First-principles data

formula & case & method & remark & ²⁷Al isotropic hyperfine coupling constant [MHz] & axial part b of the aluminum-27 hyperfine interaction (A∥ = A$_{iso}$ + 2b) [MHz] \\
\hline
sapphire (aluminum(III) oxide) & H–Mg complex ($\mathrm{H_{i}}$–$\mathrm{Mg_{Al}}$), charge +2, spin 1, about C1 symmetry, nucleus: Al with 6 O at 1.83 to 2.00 Å, 3.26 Å from the atom with the most spin & r2SCAN on HSE06 geometries & the isotropic part lacks core polarization & -11.6 & 0.45 \\
w-aluminium nitride & Al-site As (AsAl), charge +1, spin 1/2, about Cs symmetry, nucleus: Al with 4 N at 1.88 to 1.90 Å, 4.68 Å from the atom with the most spin, mean of 2 alike & r2SCAN on HSE06 geometries & this charge is never the stable one; rough, as it's sensitive to the k-mesh; the isotropic part lacks core polarization & 8.47 & 0.35 \\